r2SCAN with HSE06 band edges predicts that an O-site vacancy (V_O) in Ge2ON2 (Cmc21) has an unpaired-electron count n_unp at a net charge of +2 of 0.00, an unpaired-electron count n_unp at a net charge of 0 of 0.00 and an unpaired-electron count n_unp at a net charge of -1 of 1.
r2SCAN with HSE06 band edges gives Ba vacancy in Ba5SrO6 (C2/m) (site 4g at 0 0.34 0) (remark: further charges may be stable) an unpaired-electron count n_unp at a net charge of -1 of 1 and an unpaired-electron count n_unp at a net charge of -2 of 0.00.